The reaction Si3H8(g) + H* → Si2H5* + SiH4(g) (exchange with a surface group; the molecule's Si atom gives one of its own H atoms to the leaving group, and takes the surface's) at a surface Si atom at a step's edge on hydrogen-terminated Si(001)-2×1 surface with SB steps in the non-rebonded configuration (surface cell area 4.73 nm²) was studied in rev-vdW-DF2//r2SCAN+rVV10 (remark: not checked against measurements), where its binding energy before reaction (negative if bound) equals -0.40 eV, its E(separated products) − E(separated reactants) equals -0.22 eV, its reaction energy from separated reactants to adsorbed products, before desorption equals -0.39 eV and its desorption energy of the volatile product equals 0.17 eV.